DFT results

r2SCAN+rVV10 on a learned potential's paths predicts that zinc vacancy (V(Zn)) diffusion in ordered ZnTe0.25Se0.75 (space group R3m, No. 160) (ion charge: 2, path: the easiest) has a migration barrier of 1.25 eV.